- clean Si(001)-2×1, reaction GeH3SiH3(g) → GeH3* + SiH3* (dissociative adsorption; the two halves go to opposite ends of two neighbouring dimers) at whichever two nearby dimer atoms give the lowest path (bare Si and bare Si), 2.36 nm² cell: RPBE//r2SCAN+rVV10 (remark: not checked against measurements) reactant adsorption energy (negative if bound) 0.06 eV, energy change from the separated reactants to the product, at the best site located -1.76 eV